Calculated properties

| Compound | Symmetry | Case | Theory | Remark | Result |
|---|---|---|---|---|---|
| Zn5S4Te | P3m1 | -3% uniaxial strain along [1-100], other dimensions held | r2SCAN | without LO-TO splitting | maximum zone-center phonon frequency (no LO-TO splitting) 351 cm-1 |
| Na2H2S | C2/c | - | PET-MAD-S 1.6 (machine-learned potential) | - | mean atomic volume 14.5 Å³/atom |
| Cr2PtAu5 | I4/mmm | - | PBEsol | - | C13 160.2 GPa; C33 206.2 GPa; C44 72.32 GPa; maximum site-projected spin moment 3.715 Bohr magnetons; Poisson's ratio (Hill) 0.383; longitudinal sound velocity vl (polycrystalline) 3.749 km/s |
| AuP2 | P2_1/c | - | PBEsol | doubtful: the gap is so narrow that the bands may be inverted | hole effective mass (harmonic mean over directions) 0.503 m_e |